| Crystal | Space group | System | Functional | Remark | Highest Γ-point phonon frequency [cm⁻¹] |
|---|---|---|---|---|---|
| KAsO3 (potassium metaarsenate) | #148 | - | r²SCAN | without LO-TO splitting | 743 |
| Pt7Ni | Fm-3m | -1% biaxial strain in the (001) plane | GGA-PBEsol | without LO-TO splitting | 218 |
| In3GaSe3S | #8 | - | r²SCAN+D3(BJ) | without LO-TO splitting | 288 |
| Ti2V3C4 | #12 | - | GFN1-xTB (tight binding) | without LO-TO splitting | 555 |
| PbZnSnS3 | #156 | - | GGA-PBEsol | without LO-TO splitting | 253 |
| ScGaAlN3 | Imm2 | at 2.5 GPa | r²SCAN | without LO-TO splitting | 661 |
| KNaCdO2 | C2/m | on the lattice of RbNaCdO2 | B3LYP | without LO-TO splitting | 463 |
| ScPdNi4 | F-43m | - | HSE | without LO-TO splitting | 362 |
| Cr3Si-type Mo3Sn | - | biaxial ε∥ = -0.8%, (110) plane | GGA-PBEsol | without LO-TO splitting | 253 |
| BaBO3 | #1 | - | GGA-PBEsol | without LO-TO splitting | 1403 |
| CuAlCl4 (copper(I) tetrachloroaluminate) | #82 | - | GGA-PBEsol | without LO-TO splitting | 468 |
| Sr3Sc2O5S | #123 | biaxial ε∥ = +1.5%, (001) plane | r²SCAN | without LO-TO splitting | 745 |
| Cd3HgMn2Te6 | #156 | lattice fixed to that of Cd3HgZn2Te6 | GGA-PBEsol | without LO-TO splitting | 204 |
| CaBi2 | #11 | lattice fixed to that of CaSb2 | GGA-PBEsol | without LO-TO splitting | 208 |
| Ca2Cu | #139 | - | GGA-PBEsol | without LO-TO splitting | 187 |
| CaAgAs | #139 | - | GGA-PBEsol | without LO-TO splitting | 198 |
| KScTe2 | #194 | - | MACE-MPA-0 (machine-learned potential) | without LO-TO splitting | 228 |
| PbCd4SeTe4 | I4/mmm | on the lattice of PbSn4SeTe4 | PET-MAD-S 1.6 (machine-learned potential) | without LO-TO splitting | 107 |
| Ca2Ti2SnSiO10 | C2 | - | r²SCAN | without LO-TO splitting | 929 |
| Li6OSI2 | #225 | - | GGA-PBEsol | without LO-TO splitting | 541 |
| Zr4PdZn | #65 | - | HSE | without LO-TO splitting | 220 |
| La4Sc | #166 | 1 GPa | GGA-PBEsol | without LO-TO splitting | 153 |
| CrB3 | R-3m | on the lattice of ReB3 | r²SCAN | without LO-TO splitting | 923 |
| RbLi2InBr5Cl | #1 | - | r²SCAN | without LO-TO splitting | 282 |
| Sr2Au3Ge | #166 | - | HISS | without LO-TO splitting | 145 |
| Ta6NiPt3 | #38 | biaxial ε∥ = -1.5%, (100) plane | EAM (force field) | without LO-TO splitting | 188 |
| Sc3Mo | #71 | - | HSE | without LO-TO splitting | 262 |
| Cs2NaIrCl6 | #164 | - | GGA-PBEsol | without LO-TO splitting | 315 |
| Al2S3 | Pbcn | on the lattice of Ga2S3 | GGA-PBEsol | without LO-TO splitting | 407 |
| Pb4SSe3 | #160 | - | MACE-MPA-0 (machine-learned potential) | without LO-TO splitting | 205 |
| SrAgSi | #194 | lattice fixed to that of SrCuSi | r²SCAN | without LO-TO splitting | 380 |
| BeZn4SeTe4 | #44 | - | GGA-PBEsol | without LO-TO splitting | 449 |